According to r2SCAN+rVV10, MnSnTe2 in R-3m has a compression modulus of 50 GPa. At the r2SCAN+rVV10 level, tetragonal SmAuSb2 in P4/nmm shows a compression modulus of 80 GPa. At the r2SCAN+rVV10 level, triclinic BaAg2GeTeSe3 in P1 shows a compression modulus of 35 GPa. According to r2SCAN+rVV10, Ag2SiTe3 in Cc has a compression modulus of 38 GPa. At the r2SCAN meta-GGA level, hexagonal Ta2Mn3Sn in P63/mmc shows a compression modulus of 134 GPa. At the r2SCAN+rVV10 level, AlSb2Te2BrCl4 in C2/c shows a compression modulus of 23 GPa. According to r2SCAN+U, rhombohedral CaNi2RuO6 in R3 has a compression modulus of 153 GPa. According to r2SCAN meta-GGA, Nb3Mo3B4 in Amm2 has a compression modulus of 283 GPa. At the r2SCAN+U level, TiVO3 in R3c shows a compression modulus of 195 GPa. According to r2SCAN meta-GGA, Y3AlN in Cmcm has a compression modulus of 82 GPa. According to r2SCAN meta-GGA, tetragonal Ni2AuGa in P4/mmm has a compression modulus of 185 GPa. According to r2SCAN meta-GGA, tetragonal SrCuAl2Si in I4mm has a compression modulus of 78 GPa. According to r2SCAN+rVV10, C11H6AgNO4 in P-1 has a compression modulus of 22 GPa. At the r2SCAN meta-GGA level, orthorhombic Cu2AsSe2S in Cmc21 shows a compression modulus of 52 GPa. According to r2SCAN+rVV10, triclinic C13H7Cl3O3 in P-1 has a compression modulus of 13 GPa. At the r2SCAN meta-GGA level, Ir5Zn2AlB2 in P4/mbm shows a compression modulus of 255 GPa. According to r2SCAN meta-GGA, Y5ScP6 in C2/m has a compression modulus of 91 GPa. At the r2SCAN meta-GGA level, orthorhombic CaZnZr2N4 in Cmcm shows a compression modulus of 164 GPa. According to r2SCAN meta-GGA, triclinic AgMg2WO6 in P1 has a compression modulus of 131 GPa. According to r2SCAN+rVV10, Rb2CuAuS2 in C2/m has a compression modulus of 21 GPa. According to r2SCAN meta-GGA, rhombohedral Sc2NSe in R-3m has a compression modulus of 134 GPa. At the r2SCAN meta-GGA level, orthorhombic Ca2CdP2 in Cmc21 shows a compression modulus of 53 GPa. According to r2SCAN+U, orthorhombic CaNi2Fe(PO4)3 in Imma has a compression modulus of 122 GPa. At the r2SCAN meta-GGA level, hexagonal W2Co3P in P63/mmc shows a compression modulus of 322 GPa.